Computed values

When a neutral Nb vacancy (6-fold site) in Nb3Ga2 (P4/mbm) (30-atom cell) is calculated with r2SCAN, the density of states N(E) averaged over approximately EF ± 0.4 eV is 0.494 states/eV per atom.
When GaB2Al3N6 (P31m) is calculated with revTPSS, the calculated largest Eg near the Fermi energy is 3.869 eV and the calculated gap between the highest occupied and lowest unoccupied levels is 3.869 eV.
When GeSb2Te4 (#166) is calculated with LDA, the volume per atom is 29.0 Å³/atom.
When MnNV (#109) is calculated with PBE (remark: doubtful), the net magnetic moment μ is 0.34 Bohr magnetons per atom.